Calculations on Ba4Pd4Li3CuZn4 [#160] with GGA-PBEsol yield a density of states within about 0.4 eV of the Fermi level of 0.518 states/eV per atom, a shear modulus (Hill average) of 16.04 GPa, a Young's modulus (Hill average) of 42.80 GPa, an elastic constant C11 of 83.99 GPa, an elastic constant C12 of 44.60 GPa and an elastic constant C13 of 21.27 GPa.

Calculations on Co6Al5Si [#65] with r²SCAN yield a density of states within about 0.4 eV of the Fermi level of 0.390 states/eV per atom, a spin polarisation near the Fermi level of 54.08 % and a largest spin moment on one atom of 0.475 μB.

With r²SCAN, we obtain for Ni2AgS4 [P2/m] (-0.8% biaxial strain in the (001) plane) a density of states within about 0.4 eV of the Fermi level of 0.354 states/eV per atom, an energy relative to the unstrained cell of 1.077 meV/atom and a mean in-plane stress, positive in tension of -1.048 GPa.

Calculations on Ag12NiIn3 [#123] (-1.2% [001] uniaxial strain) with SOGGA11 yield a density of states within about 0.4 eV of the Fermi level of 0.384 states/eV per atom.